Computed values

Li2In2GeSe6 (space group Cc) / r2SCAN+rVV10 / hole mass (at 12° from [10−1]): 0.94 m_e / hole mass (along b): 1.5 m_e / hole mass (at 12° from [101]): 1.9 m_e